Computed values

At the DD-r2SCANH level, alumina (Al₂O₃) in Cmc2₁, #36 (+1% biaxial strain in the (001) plane) shows a calculated band gap of 8.35 eV. In experiments on unstrained Al2O3 (α (sapphire), R-3c), the band gap is 8.8 eV.